Calculated properties

We ran PBE on a two-dimensional crystal of SbNbC2 (+2.4% in-plane uniaxial strain perpendicular to the shortest lattice vector) (remark: doubtful) and found that its VBM depth below vacuum is 5.82 eV.